Q: What does r2SCAN+rVV10 give for Ag(111) on N-ended TaN(10−12) (tungsten carbide structure)?
A: The reversible work per unit area to separate the interface into two free surfaces is 1.24 J m⁻², the work of adhesion (lesser of the work of separation and twice the metal surface energy) is 1.24 J m⁻², the contact angle (CA) is 90 degrees and the interfacial distance is 1.96 Å.

Task: estimate the r2SCAN+rVV10 with HSE06 band edges result for F$\bar{4}$3m AlP (111)A on top of Fm$\bar{3}$m RaF$_{2}$ (111).
Answer: hole barrier from AlP into RaF$_{2}$ 4.19 eV and electron barrier from RaF$_{2}$ into AlP -1.35 eV

Task: estimate the r2SCAN with HSE06 band edges result for largely disordered Ba/a-ZrO$_{2}$ (remark: a learned potential made the glass; doubtful).
Answer: p-type Schottky barrier height 4.364 eV

Q: What does DFT (r2SCAN) give for crystalline Ru3Ta on amorphous HfSiO4 with 2 O/nm² between them (remark: a learned potential made the glass; this method failed its lab check)?
A: The EWF is 4.734 eV.

Task: estimate the a dielectric-dependent hybrid+SOC result for SrHfO$_{3}$/LaScO$_{3}$, coherently strained to (001)-oriented LaScO$_{3}$.
Answer: hole barrier from SrHfO$_{3}$ into LaScO$_{3}$ -0.517 eV, computed band gap E$_{g}$ of SrHfO$_{3}$ 6.402 eV and computed band gap E$_{g}$ of LaScO$_{3}$ 6.168 eV

Task: estimate the r2SCAN+rVV10 with HSE06 band edges result for the Fm$\bar{3}$m NiSi$_{2}$ (110)/Cmcm AgCuS (010) interface (remark: this method failed a lab check: a barrier's change between two metals on one substrate).
Answer: n-type Schottky barrier height 0.61 eV and p-type Schottky barrier height 0.52 eV

Q: What does DFT (r2SCAN) give for crystalline TiN/a-Al$_{2}$O$_{3}$ (remark: a learned potential made the glass; this method failed its lab check)?
A: The EWF is 3.472 eV.

Q: What does r2SCAN+rVV10 give for I4/mmm VNi3(001) on P41212 SiO2(001)?
A: The minimum interfacial distance is 1.82 Å and the dipole-induced potential shift at the interface is -1.40 eV.